free-standing α-Al2O3 in the corundum structure (R-3c, (0001) slab, thickness = 7 cation layers), indexed on a 4.8 × 4.8 × 13.0 Å cell, 2×2 cell, bare, doped with 1 In for Al per 78 Å² cell, dopants in the outermost cation layer; LDA on r2SCAN+rVV10 geometries (remark: the same calculation in r2SCAN+rVV10 missed its lab check); E_seg(In) vs. slab center, negative means segregation is favored: -0.675 eV per In
unsupported 6-cation-layer Hf0.5Zr0.5O2 (001) slab cleaved from the monoclinic P21/c phase, Hf and Zr in alternate planes, 2×1 cell, bare, doped with 2 In for Hf and 1 O vacancy per 53 Å² cell, dopants in the outermost cation layer at the face with the lower vacuum level before doping; r2SCAN on r2SCAN+rVV10 geometries (remark: the same calculation in r2SCAN+rVV10 missed its lab check); E_seg(In) vs. slab center, negative means segregation is favored: -0.826 eV per In